RaPoO₃ (space group R3c) | r2SCAN | calculated least direct gap 2.10 eV
TaBr2F2 (space group Cmmm) | rev-vdW-DF2 | density 5.84 g/cm³ | energy above competing phases 57 meV/atom | states at Fermi level 0.09 per eV per atom